Computed values

compound; case; theory; remark; NQCC C_Q for Ga-71 [MHz]; EFG asymmetry parameter η
amorphous In-Ga oxide (In:Ga = 1:5); "Ga atom (with a share of the trapped electrons; neighbours O at 1.81, 1.89 and 1.91 Å; nearest metal In at 2.48 Å; 2.23 Å from the defect) at an O vacancy holding one H (charge -1; as H on metal; the missing O was bonded to 1 In and 2 Ga; nearest metals In at 1.8 Å, Ga at 2.0 Å, Ga at 2.2 Å, Ga at 3.3 Å and Ga at 3.5 Å)"; r2SCAN meta-GGA; "such values missed their lab check; a learned potential made the glass; metals trap two of the electrons, and in HSE06 such forms are almost never as stable as charge +1"; -24.4; 0.18